First-principles data

Task: estimate the PET-OMat-S (machine-learned potential) result for HfZrTi2Ge2Si6 in #5.
Answer: shear modulus (Hill average) 86.72 GPa, Young's modulus (Hill average) 210.8 GPa, highest zone-centre vibration of the computed cell 362.3 cm⁻¹, energy of mixing from HfTiGeSi3 and ZrTiGeSi3 in the C2 structure -0.252 meV/atom, Poisson's ratio (Hill average) 0.216 and longitudinal speed of sound in a polycrystal 6.351 km/s